* MgZnO2 in Pmc21, #26: PBE total (electronic + ionic) dielectric constant 7.7
* GaIn2B5N8 in Pm, #6: PBEsol (remark: doubtful) total (electronic + ionic) dielectric constant 13.5
* GaAlB4N6 in P3m1, #156: PBE total (electronic + ionic) dielectric constant 9.3
* La3YO4I4 in I4mm: PBE+D3(BJ) total (electronic + ionic) dielectric constant 13.7
* Ba6N2BiSb in P-6m2, #187: r2SCAN (remark: doubtful) total (electronic + ionic) dielectric constant 35.0
* HfSiC2 in P3m1: PBEsol total (electronic + ionic) dielectric constant 18.0
* dipotassium telluride in Fm-3m, #225: PBE total (electronic + ionic) dielectric constant 6.2
* BaCaPb2Ti4O12 in Amm2, #38: PBE total (electronic + ionic) dielectric constant 28.7